Calculated properties

r2SCAN run on TbZn3 (Pnma) finished: average volume of terbium atoms by Bader partitioning = 17.8 Å^3, average volume of zinc atoms by Bader partitioning = 18.1 Å^3
r2SCAN run on Co5Ni6Rh (Cmmm) finished: average volume of cobalt atoms by Bader partitioning = 10.5 Å^3, average volume of nickel atoms by Bader partitioning = 10.8 Å^3, average volume of rhodium atoms by Bader partitioning = 14.4 Å^3